Calculated properties

Ti$_4$CAs$_2$N (P-3m1), on the lattice of Ti4CSb2N by r²SCAN => near-Fermi-level density of states (DOS, window half-width ≈ 0.2 eV) 0.557 states/eV per atom
FeCoSi$_2$ (P4/mmm) by HSE => near-Fermi-level density of states (DOS, window half-width ≈ 0.2 eV) 0.251 states/eV per atom, spin polarization around the Fermi energy 38.31 %, Hill-averaged shear modulus G$_H$ 76.56 GPa, polycrystalline Young's modulus (Hill) 205.9 GPa, elastic constant C$_{11}$ 353.2 GPa, elastic constant C$_{12}$ 197.3 GPa
ordered Hf$_{0.5}$Zr$_{0.5}$Se$_{1.5}$Te$_{0.5}$ (P3m1), -0.75% uniaxial strain along [1-100] by rVV10 => near-Fermi-level density of states (DOS, window half-width ≈ 0.2 eV) 0.211 states/eV per atom, energy relative to the unstrained structure 0.431 meV atom⁻¹, uniaxial normal stress (compression negative) -0.600 GPa
rock-salt TiC (Fm-3m), +2% uniaxial strain along [111], other dimensions held by TM => near-Fermi-level density of states (DOS, window half-width ≈ 0.2 eV) 0.148 states/eV per atom, energy relative to the unstrained structure 5.523 meV atom⁻¹, uniaxial normal stress (compression negative) 9.618 GPa
ZrAl$_2$Ge (I4/mmm) by GGA-PBEsol => near-Fermi-level density of states (DOS, window half-width ≈ 0.2 eV) 0.415 states/eV per atom, average band velocity magnitude at E$_F$ 5.031 10⁵ m/s, Hill-averaged shear modulus G$_H$ 73.70 GPa, polycrystalline Young's modulus (Hill) 181.6 GPa, elastic constant C$_{11}$ 206.1 GPa, elastic constant C$_{12}$ 110.0 GPa
Sr$_2$P (Pnnm) by r²SCAN => near-Fermi-level density of states (DOS, window half-width ≈ 0.2 eV) 0.854 states/eV per atom
Sr$_3$InO (Pm-3m), +2% biaxial strain in the (001) plane by BEEF-vdW => near-Fermi-level density of states (DOS, window half-width ≈ 0.2 eV) 0.851 states/eV per atom, energy relative to the unstrained structure 1.335 meV atom⁻¹, average of the two in-plane principal stresses (tension taken as positive) 0.515 GPa
MoPd$_3$ (Pmm2) by r²SCAN => near-Fermi-level density of states (DOS, window half-width ≈ 0.2 eV) 1.080 states/eV per atom, average band velocity magnitude at E$_F$ 3.169 10⁵ m/s, orientationally averaged unscreened plasma frequency 5.066 eV, mean ρ$_0$ × λ over crystal directions 7.200 10⁻¹⁶ Ω m²
Co$_2$Pt$_2$NiAl (P4mm) by optB86b-vdW => near-Fermi-level density of states (DOS, window half-width ≈ 0.2 eV) 1.010 states/eV per atom, spin polarization around the Fermi energy -46.79 %, maximum local spin moment 1.844 μB
Ta$_6$C$_3$N (R3) by GGA-PBEsol => near-Fermi-level density of states (DOS, window half-width ≈ 0.2 eV) 0.465 states/eV per atom, Hill-averaged shear modulus G$_H$ 140.7 GPa, polycrystalline Young's modulus (Hill) 365.7 GPa, elastic constant C$_{11}$ 501.6 GPa, elastic constant C$_{12}$ 179.4 GPa, elastic constant C$_{13}$ 227.0 GPa
CsCl-type CoSi by MS-B86bl => near-Fermi-level density of states (DOS, window half-width ≈ 0.2 eV) 0.549 states/eV per atom, average band velocity magnitude at E$_F$ 2.645 10⁵ m/s, spin polarization around the Fermi energy -65.42 %, maximum local spin moment 0.908 μB
Nb$_6$Cu$_3$Ag (Amm2), -2.25% biaxial strain in the (010) plane by GGA-PBEsol => near-Fermi-level density of states (DOS, window half-width ≈ 0.2 eV) 0.584 states/eV per atom, energy relative to the unstrained structure 16.08 meV atom⁻¹, average of the two in-plane principal stresses (tension taken as positive) -7.705 GPa